DFT results

monoclinic ordered MoS0.25Se1.75 (space group Pm, no. 6), neutral native Mo interstitial (Mo_{i}), supercell size: 24 atoms, reference: pure elements; rev-vdW-DF2 (remark: doubtful: it includes the strain energy of another functional's geometry); ΔE_f: 2.9 eV
orthorhombic ordered Ge1.5Si1.5N4 (space group Imm2, no. 44), neutral O interstitial defect (O_{i}), supercell size: 28 atoms, reference: pure elements; PBE+D3(BJ) (remark: doubtful: it includes the strain energy of another functional's geometry); ΔE_f: 1.7 eV